First-principles data

## O-site F in TiN(111)/o-phase Hf₀.₅Zr₀.₅O₂/TiN(111), interface #1, 1.1 Å from the electrode's outermost atomic layer, first shell of 3 Ti and 1 Zr, 6.3×10¹³/cm²
r2SCAN meta-GGA results
remark: one site in one model; includes another atom's leaving its site
number of electrons donated to the metal gate by the defect, Bader partitioning: 1.18
shortest bond distance from the F atom, to a neighboring Zr: 2.15 angstrom
Q_Bader(F): -0.84 e

## substitutional La at the Hf site in amorphous HfO₂ between two Pt(111) electrodes, site 2.6 Å from the electrode's outer plane (interface 1), 6 O neighbours, 9.9×10¹³ /cm²
HSE06 hybrid DFT results
remark: one site in one model; includes another atom's leaving its site; run without spin
number of electrons donated to the metal gate by the defect, Bader partitioning: -0.59
Q_Bader(La): 2.15 e

## interstitial C in a stack of monoclinic HfO2(010) between TiN(001) electrodes, 2.1 Å from the electrode's outer plane at interface 1, 9.4×10¹³ per cm²
r2SCAN meta-GGA results
remark: one site in one model; the defect moves or rebonds away from this site; includes another atom's leaving its site
number of electrons donated to the metal gate by the defect, Bader partitioning: -1.58
shortest bond distance from the C atom, to a neighboring Ti: 1.95 angstrom
Q_Bader(C): -1.79 e

## substitutional La_Si in the a-SiO₂-based stack between Mo(110) electrodes, O excess 1.8 nm⁻², distance to the outermost electrode plane 3.9 Å, interface 1, in am-SiO₂, coordination 4 O, sheet density 8.9×10¹³ cm⁻²
HSE06 hybrid DFT results
remark: one site in one model; the defect moves or rebonds away from this site
number of electrons donated to the metal gate by the defect, Bader partitioning: -0.43
Q_Bader(La): 2.24 e

## O vacancy in an O-enriched stack of amorphous SiO₂ between Ru(0001) electrodes, 1.1 extra O per nm², distance to the outermost electrode plane 3.8 Å, interface 2, in am-SiO₂, coordination 2 Si, sheet density 10.5×10¹³ cm⁻²
HSE06 hybrid DFT results
remark: one site in one model; run without spin
number of electrons donated to the metal gate by the defect, Bader partitioning: -0.01
d_min(Si–Si) across the vacancy: 2.52 angstrom

## Cl on O's site in a stack of monoclinic ZrO2(010) between TiN(001) electrodes with 5.5 more O per nm², 2.1 Å from the electrode's outer plane at interface 1, at a site bonded to 1 Ti + 2 Zr, 9.2×10¹³ per cm²
LAK results
remark: one site in one model
number of electrons donated to the metal gate by the defect, Bader partitioning: 0.38
Q_Bader(Cl): -0.71 e

## Ti_Hf in the Ti₃AlC(001)/a-HfO₂/Ti₃AlC(001) stack, interface #1, 2.2 Å from the electrode's outermost atomic layer, first shell of 1 Al and 5 O, 7.2×10¹³/cm²
DFT (PBEsol) results
remark: one site in one model
number of electrons donated to the metal gate by the defect, Bader partitioning: -0.21
Q_Bader(Ti): 1.65 e

## O_i in an m-HfO₂(001) stack with TaN(001) electrodes on both sides, 1.9 Å from the outermost atomic plane of the electrode at interface 1, 7.5×10¹³ cm⁻²
DFT (PBEsol) results
remark: one site in one model; the defect moves or rebonds away from this site
number of electrons donated to the metal gate by the defect, Bader partitioning: 0.00
Q_Bader(O): -1.24 e